Computed values

ScPt9In4 [P63/mmc], (10-10) face / r²SCAN / surface energy γ: 1.46 J/m2
CaYGaGeO6 [Pm], (121) face / r²SCAN / surface energy γ: 1.38 J/m2
Ti8Ga5C4 [P-6m2], (0001) face / r²SCAN / surface energy γ: 1.06 J/m2
W3Ru2SiC [Fd-3m], (110) surface / r²SCAN / surface energy γ: 2.79 J/m2
LiAl2TaW2N6 [C2221], (100) face / r²SCAN / surface energy γ: 2.66 J/m2
LiBiO3 [Pnna], (111) face / r²SCAN / surface energy γ: 0.86 J/m2
MgGeP2 [I-42d], (001) surface / r²SCAN+rVV10 / surface energy γ: 1.08 J/m2
Ca4Zn2As2Te3 [P-3m1], (10-13) face / r²SCAN / surface energy γ: 0.34 J/m2
Sc6Se5S [C2/m], (131) surface / r²SCAN / surface energy γ: 0.59 J/m2
Zn5I2O12 [P312], (0001) surface / r²SCAN / surface energy γ: 0.39 J/m2
Mg6Cu16Si7 [Fm-3m], (111) face / GGA-PBEsol / surface energy γ: 1.28 J/m2
Cu4AgAu3 [I4/mmm], (112) face / r²SCAN / surface energy γ: 1.30 J/m2